Calculated properties

| crystal | symmetry | case | theory | remark | γ_surf [J/m²] | lab value |
|---|---|---|---|---|---|---|
| K | Im-3m | (001) surface, 13.0 Å film | LDA | doubtful: it includes the strain energy of another functional's geometry | 0.1 | K (Im-3m): mean surface energy 0.12 J/m² |
| Ag1 Li3 | No. 225 | (110) facet, 4.5 Å slab | AM05 | - | 0.7 | - |
| Tl | No. 194 | (11-20) facet, 5.2 Å slab | PBE | doubtful: it includes the strain energy of another functional's geometry | 0.3 | Tl (phase not stated): mean surface energy 0.562 J/m² (525 to 559 K) |
| güggenite (MgCu2O3) | - | (010) facet, 9.5 Å slab | PBE | - | 1.2 | - |
| Al2 In1 P3 | No. 36 | (100) facet, 17.9 Å slab | PBE+D3(BJ) | doubtful: it includes the strain energy of another functional's geometry | 1.0 | - |
| hcp Ag | P63/mmc | (11-20) surface, 8.8 Å film | LDA | doubtful: it includes the strain energy of another functional's geometry | 1.3 | Ag (Fm-3m): mean surface energy 1.14 J/m² |
| Cd3 S1 Se1 Te1 | No. 44 | (100) facet, 6.6 Å slab | PBEsol | doubtful: it includes the strain energy of another functional's geometry | 0.3 | - |
| Mo4 Ta1 | No. 69 | (010) facet, 6.7 Å slab | LDA | - | 3.2 | - |
| YSc3InN5 | Imm2 | (010) surface, 4.6 Å film | PET-OMAD-S (machine-learned potential) | - | 1.1 | - |
| GaAlN2 | P3m1 | (11-20) surface, 9.5 Å film | PET-OMAD-S (machine-learned potential) | - | 2.1 | - |
| Co4 Hf1 Si4 Zr1 | No. 12 | (010) facet, 7.4 Å slab | MACE-MPA-0 (machine-learned potential) | - | 2.4 | - |
| Zn2SSe | P63mc | (10-10) surface, 13.4 Å film | LDA | doubtful: it includes the strain energy of another functional's geometry | 0.6 | - |
| Mn3 Sn1 | No. 194 | (0001) facet, 8.6 Å slab | CHGNet 0.3.0 (machine-learned potential) | - | 1.1 | - |
| Ni1 Pt1 Si2 | No. 31 | (100) facet, 5.2 Å slab | rVV10 | doubtful: it includes the strain energy of another functional's geometry | 1.7 | - |
| orthorhombic PtSi | - | (001) facet, 6.0 Å slab | PBE | - | 1.4 | - |
| Pd1 Ru1 Si4 | No. 166 | (11-20) facet, 6.1 Å slab | PET-OMat-S (machine-learned potential) | - | 1.1 | - |